DFT results

Calculations on BH2OC(CF3)(CHC(CF3)(O)) adsorbed on Rh(100) with rev-vdW-DF2 (remark: a lower, chelated state may have been missed; some starts fell apart, so it may be short-lived) yield a longest oxygen-carbon bond length in the adsorbate of 1.41 Å, a maximum C-C bond length within the adsorbate of 1.55 Å and a longest carbon-fluorine bond length in the adsorbate of 1.36 Å.